First-principles data

1. Sn3PbSi2 [#44], (100) in-plane biaxial strain of +2.4%: GGA-PBEsol atomic volume 31 A^3/atom
2. Ba2N2Br [C2/c], -0.8% uniaxial strain along [100]: HSE atomic volume 25 A^3/atom